Computed values

r2SCANh gives a Eu-for-La substitution (Eu_La) in MgLa2TiO6 (space group P2_1/c) (1 out of 8) a theoretical largest E_g near the Fermi energy of 2.811 eV, a theoretical highest occupied to lowest unoccupied eigenvalue gap of 1.833 eV, a total magnetization of the cell of 6 μ_B and a largest atomic spin magnetic moment of 6.010 μ_B.
HSE06 predicts that a neutral Sb vacancy (V_Sb) in K2LiSb (space group Cmcm) (calculated in a cell of 32 atoms) (remark: doubtful: the moment doesn't fit the electron count, so bands are partly filled on this k-mesh) has a theoretical largest E_g near the Fermi energy of 0.484 eV, a theoretical highest occupied to lowest unoccupied eigenvalue gap of 0.000 eV, a total magnetization of the cell of 0.753 μ_B and a largest atomic spin magnetic moment of 0.026 μ_B.
HSE06 gives a S-for-O substitution (S_O) (5-fold site) in Ruddlesden–Popper NaLaTiO4 (6.25% S doping) a theoretical largest E_g near the Fermi energy of 3.638 eV and a theoretical highest occupied to lowest unoccupied eigenvalue gap of 3.638 eV.
PBE0 predicts that a neutral O vacancy (V_O) (site 1 of 3) in KNaGeO3 (space group Pna2_1) (calculated in a cell of 48 atoms) has a theoretical largest E_g near the Fermi energy of 5.016 eV and a theoretical highest occupied to lowest unoccupied eigenvalue gap of 5.016 eV.
HSE06 gives S substituting for O (site 3 of 3) in Ta3O7F (space group Cmmm) (7.14% S) a theoretical largest E_g near the Fermi energy of 2.794 eV and a theoretical highest occupied to lowest unoccupied eigenvalue gap of 2.794 eV.
Measurements on Cd0.4Zn0.6O (alloy, wurtzite, P63mc) find an optical gap of 2.95 eV (direct, electrodeposited polycrystalline film, optical transmission). HSE06 gives a La-for-Cd substitution (La_Cd) in ordered Cd0.4Zn0.6O (space group Imm2) (1 out of 6) a theoretical largest E_g near the Fermi energy of 1.621 eV and a theoretical highest occupied to lowest unoccupied eigenvalue gap of 0.000 eV.
DD-r2SCANH predicts that a neutral Al vacancy (V_Al) in YAlO3 (yttrium monoaluminate) (space group R-3c) (calculated in a cell of 40 atoms) has a theoretical largest E_g near the Fermi energy of 5.439 eV, a theoretical highest occupied to lowest unoccupied eigenvalue gap of 1.421 eV, a total magnetization of the cell of 3 μ_B and a largest atomic spin magnetic moment of 0.393 μ_B.
LDA gives a Te-for-Zn substitution (Te_Zn) in wurtzite-derived zinc silicon nitride (1 out of 8) a theoretical largest E_g near the Fermi energy of 1.247 eV and a theoretical highest occupied to lowest unoccupied eigenvalue gap of 1.247 eV.